Calculated properties

Calculations on an ordered monolayer of the carboxylic acid C13H23F3O2 (R-COOH → RCOO* + ½ H2, R = 12,12,12-trifluorododecyl) on bare W(110) (4.04 molecules per nm², 2 per cell) with r²SCAN+rVV10 on rev-vdW-DF2 geometries (remark: not checked against measurements; a carboxylate has bent over, and binds through its carbon too) yield an energy of reaction per attached molecule starting from the unfunctionalised substrate and the gas (negative if downhill) of -3.28 eV.
With HSE06, we obtain for Ga on Mg's site next to N on O's site in MgO (Fm-3m) (charge -1, spin 1/2, about C4v symmetry, nucleus: Ga with 1 N at 1.90 Å and 4 O at 2.22 Å, part of the defect and with the most spin) (remark: this charge is never the stable one; the isotropic part lacks core polarization) an isotropic hf interaction constant a of ⁶⁹Ga of 6213 MHz and a dipolar hyperfine coupling T(⁶⁹Ga) (A∥ = A_iso + 2T) of 49.1 MHz.
Calculations on an In atom (bonded to 6 O; 3.72 Å from the defect) at an O vacancy with one H 2.3 Å away (charge -1; as H on metal; the missing O was bonded to 3 In and 1 Ga; the metals nearest to the vacant site are Ga at 1.8 Å, In at 2.1 Å, In at 2.3 Å, In at 2.7 Å and Zn at 3.0 Å) in amorphous In-Ga-Zn oxide (In:Ga:Zn = 3:1:2) with HSE06 on r²SCAN geometries (remark: such values missed their lab check, which had only other elements; a learned potential made the glass; the structure isn't a minimum in HSE06; it may ionize in a larger cell; metals trap two of the electrons, and in HSE06 such forms are almost never as stable as charge +1) yield a C_Q(¹¹⁵In) of -312 MHz.
Calculations on an O atom (bonded to 1 In and 2 Ga; to 1 In, 2 Ga and 1 Zn without the defect; 2.62 Å from the defect) at an O vacancy with one H 6.0 Å away (charge -1; as H on metal; the missing O was bonded to 1 In and 2 Ga; the metals nearest to the vacant site are In at 2.0 Å, Zn at 2.3 Å, Ga at 2.5 Å, Ga at 3.0 Å and In at 3.1 Å) in amorphous InGaZnO_x (In/Ga/Zn molar ratio 2/3/1) with HSE06 on r²SCAN geometries (remark: such values missed their lab check; a learned potential made the glass; it may ionize in a larger cell; metals trap two of the electrons, and in HSE06 such forms are almost never as stable as charge +1) yield a nuclear quadrupole coupling constant C_Q of ¹⁷O of 4.25 MHz.
With RPBE on r²SCAN geometries, we obtain for Au migration by the vacancy mechanism in V2N (P-31m) (on V's site, paired with a vacancy of V) (remark: not checked against measurements; activation energies built on it missed their lab check) a migration energy in the (001) plane of 3.05 eV, an E_m (3D), upper bound of 3.23 eV and a highest saddle-point energy for solute jumps, relative to the most stable solute–vacancy pair of 3.05 eV.
Calculations on Al on In's site with added H (charge +1; 0.6 Å into the amorphous In3GaZn2O8 from the interface; nearest its centre are O at 1.1 Å, Al at 1.3 Å and H at 1.3 Å) in a stack of amorphous HfO2 on amorphous In3GaZn2O8 with PBEsol on HSE06 geometries (remark: atoms' shifts narrowly missed their lab check; one small model of the interface) yield a change in initial-state Zn 2p binding energy caused by the defect at one atom 3.5 Å from its centre of 0.19 eV, a change in initial-state Hf 4f binding energy caused by the defect at one atom 3.6 Å from its centre of 0.13 eV, a change in initial-state O 1s binding energy caused by the defect at one atom 3.7 Å from its centre of -0.05 eV, a change in initial-state Ga 2p binding energy caused by the defect at one atom 3.8 Å from its centre of 0.16 eV and a change in initial-state Hf 4f binding energy caused by the defect at one atom 4.0 Å from its centre of 0.11 eV.
With ωB97M-V//ωB97X-D3(BJ), we obtain for the reactant complex of the gas-phase silylation Hf(N(CH3)2)4 + SiH2Cl2 → Hf(N(CH3)2)3(SiHCl2) + HN(CH3)2 (singlet spin state) (remark: not checked against measurements) a ΔH_298 with respect to the isolated reactants of -56.3 kJ/mol.
With DD-r²SCAN, we obtain for the (Cl_O + Y_Zr) complex in monoclinic O₂Zr (lowest-energy configuration for each charge state) (remark: not checked against measurements) a defect relaxation volume for q = 0 of 7.4 Å3, a slope of the defect formation energy versus biaxial strain in the (001) plane (tensile positive) for charge state 0 of -359 meV/% and a dE_f/dε (uniaxial stress ∥ [100], tensile ε > 0, q = 0) of -30 meV/%.
Calculations on HF-induced splitting of SiF₃-OSi(OH)₃ (SiO₂ model cluster) at its Si–O bond under aqueous conditions (microsolvated by 6 extra waters, 1 mol/L etchant, associative route) with LC-ωPBE-D3(BJ)/SMD//B3LYP-D4 (remark: this method missed its lab check; the change with temperature is unreliable) yield a log10 of the Eyring rate constant per bond (s⁻¹) at 80 °C and 1 M etchant of 6.6.
Calculations on Pd impurity at the coincidence-matched Cu(111)/bilayer-graphene heterointerface (area per solute 0.66 nm², commensurate at 12:13 surface cells, twist angle of 16.1°, in-plane strains of -1.5% and -1.5% in the graphene) with r²SCAN+rVV10 (remark: the same calculation in r2SCAN missed its lab check; an idealized interface, with no sites tried inside the graphene) yield a Rice-Wang strengthening energy per solute atom (negative if embrittling) with the solute on the graphene fracture surface of 3.53 eV and a per-area change in the work of separation for a solute on the graphene fracture surface of 0.86 J/m^2.
Calculations on a 5-atom Pd cluster on TiN(111) capped by 1 ML O occupying the N sites of the following layer (most favorable stacked or standing-up configuration) with r²SCAN+rVV10 (remark: an idealized termination) yield a shortest Pd-Pd distance in the cluster of 2.51 angstrom, a minimum distance to surface O atoms of 2.14 angstrom, a net Bader charge of the cluster of 0.98 e, a cluster-projected net spin moment, Hirshfeld scheme of 2.8 μB and an adhesion energy of the cluster to the support, without cluster relaxation energy (positive = attractive) of 3.10 eV.
Calculations on an intermediate of the gas-phase ligand exchange Ta((CH3)3CN)(N(CH3)2)3 + BCl3 → Ta((CH3)3CN)(N(CH3)2)2Cl + BCl2N(CH3)2 (S = 0, new bonds formed and old bonds not yet broken) with ωB97X-D3(BJ) yield a B–N distance (bond formed in the reaction) of 1.53 angstrom and a B–N Mayer BO (bond made in the reaction) of 0.98.
Calculations on isolated Pb atom on defective free-standing ML 1T-PtSe₂ (one V_Se, upper Se sublayer) with r²SCAN+rVV10 (remark: not checked against measurements; may not be converged; assumes that the spin changes freely) yield an E_b(top→bottom) through the sheet, referenced to the landing site of 2.94 eV and an activation energy for passing through the sheet from below, starting from the landing site of 1.92 eV.
With r2SCAN, we obtain for an O atom (bonded to 2 In and 2 Zn; 3.25 Å from the defect) at an O vacancy (charge 0; the missing O was bonded to 2 In and 2 Zn; nearest metals Zn at 1.5 Å, Zn at 1.6 Å, In at 2.3 Å, In at 2.6 Å and Zn at 2.9 Å) in In-Zn-O in the amorphous phase (In:Zn at. ratio 1:2) (remark: such values missed their lab check; a learned potential made the glass) a nuclear quadrupole coupling constant C_Q of ¹⁷O of -2.50 MHz and an asymmetry parameter of the nuclear quadrupole interaction of 0.69.
Calculations on Sc-substituted perovskite SrZrO₃ (1 Sc_Zr + 1 H_i per 8 f.u.) (most favorable arrangement found, cell and ions relaxed, space group P1, referred to pseudo-cubic axes a ≤ b ≤ c) with LDA (remark: not checked against measurements; the cell is polar, so this may be a frozen ferroelectric's response; includes local shifts around the defects) yield an ionic polarization calculated from formal charges of 2.3 μC cm⁻².
With r²SCAN on r²SCAN+rVV10 geometries, we obtain for intact adsorbed tBuOH on α-cristobalite SiO₂(101) with 4.9 Q³ silanols/nm² (0.61 nm⁻² coverage) a vacuum level with the adsorbate relative to that of the adsorbate-free surface of -0.46 eV.
Calculations on a Si vacancy with added 2 H near the interface of SiO2 on the polar faces of 4H-SiC (0.7 Å from the SiO₂/4H-SiC(0001) Si-face interface (interface 1), on the 4H-SiC side) with r2SCAN (remark: one site in one model; the defect moves or rebonds away from this site; includes a wider rearrangement of the stack; not checked against measurements) yield a binding energy (positive if bound) relative to 2 free H atoms (Fermi level at mid-gap of 4H-SiC) of 7.40 eV.
Calculations on CHf (Fm3̄m, No. 225) (under uniaxial tension along [111], all other stress components relaxed) with r2SCAN (remark: past the first instability in r2SCAN) yield a lateral strain in the [11̄0] direction at 32.5% elongation of -4.0 %, a lateral strain in the [11̄0] direction at 35% elongation of -4.3 %, a lateral strain in the [11̄0] direction at 37.5% elongation of -4.7 % and a lateral strain in the [11̄0] direction at 40% elongation of -5.1 %.
Calculations on the reaction Ir(C2H4)2(acac)* → Ir(C2H4)(acac)* + C2H4* on Ir(211) precovered with 2.2 B per nm² (1.82 nm² cell, acac: acetylacetonate) with optB88-vdW//rev-vdW-DF2 (remark: the same calculation in rev-vdW-DF2 missed its lab check on clean surfaces' barriers; DFT didn't follow the whole path) yield an E_TS − E(gas-phase reactant) of -2.88 eV.
Calculations on copper interstitial at the Al-core 30-degree Shockley partial in AlSb (F4̄3m, No. 216) (Burgers vector 1/6⟨112⟩, line along ⟨110⟩, glide plane (111), core structure: glide set, with its core atoms paired along the line, one defect per 17.5 Å of line) with r2SCAN (remark: not checked against measurements) yield a Fermi level above the bulk VBM at which the defect in the bulk changes between charge states +1 and -1 of 1.04 eV.
With PBEsol on HSE06 geometries, we obtain for the (Mg_Ga + Si_Ga) complex in β-Ga₂O₃ (C2/m, No. 12) (charge +1, spin 1/2, on the Ga site with 4 O at a mean 1.84 Å and the Ga site with 6 O at a mean 2.00 Å, about C1 symmetry, nucleus: O with 3 Ga at 1.85 to 1.94 Å, 2.72 Å from the atom with the most spin) an isotropic ¹⁷O hyperfine constant A_iso of -5.59 MHz, an A_dip(¹⁷O) (A∥ = A_iso + 2A_dip) of -12.0 MHz, a quadrupolar coupling constant χ of oxygen-17 of 5.90 MHz and a spin-up minus spin-down electron count in the atom's Voronoi cell of 0.075 electrons.
Calculations on an O atom (bonded to 2 In and 2 Ga; 3.22 Å from the defect) at an O vacancy (charge +2; the missing O was bonded to 1 In and 2 Ga; nearest metals Ga at 1.9 Å, Ga at 2.1 Å, In at 2.1 Å, In at 3.3 Å and Ga at 3.5 Å) in amorphous In-Ga-Zn oxide (In:Ga:Zn = 3:2:1) with r2SCAN (remark: such values missed their lab check; a learned potential made the glass; includes a lasting rearrangement of the glass) yield a nuclear quadrupole coupling constant C_Q of ¹⁷O of 2.94 MHz and an asymmetry parameter of the nuclear quadrupole interaction of 0.30.
Calculations on the (C_O + Hf_Al) complex in α-Al₂O₃ (R3̄c, No. 167) (lowest-energy configuration for each charge state) with HSE06 (remark: the supercell may bias an open shell's anisotropy; not checked against measurements) yield a slope of the defect formation energy versus biaxial strain in the (001) plane (tensile positive) for charge state 0 of -415 meV/%, a dE_f/dε for uniaxial stress ∥ [100] (ε > 0 in tension, q = 0, min. over orientations) of -146 meV/% and a strain derivative of the defect formation energy for uniaxial stress along [100] (tensile strain positive), charge state 0, maximum over defect orientations of -144 meV/%.
Calculations on a Ga atom (bonded to 4 O; 3.60 Å from the defect) at interstitial H (charge -1; as H on metal; nearest metals Ga at 1.5 Å, In at 2.3 Å, Ga at 2.3 Å, Ga at 3.5 Å and Ga at 3.5 Å) in In-Ga-O in the amorphous phase (In:Ga at. ratio 1:5) with HSE06 on r²SCAN geometries (remark: such values missed their lab check; a learned potential made the glass; usually not the lowest form at this charge; includes a lasting rearrangement of the glass) yield a C_Q(⁷¹Ga) of 27.3 MHz.